DFT results

crystal	space group	case	method	WF [eV]
Pt3IrSb8(0001) surface	R-3	3.7 Å thick	HSE06	4.66
SnCuPt4(100) surface	C2/m	8.8 Å thick	PBEsol	5.17
Ir2MoTi3(010) surface	Cmmm	13.1 Å thick	PBEsol	4.47
Ga3Nb4Ta(101) surface	I4/mcm	11.3 Å thick	r2SCAN	4.05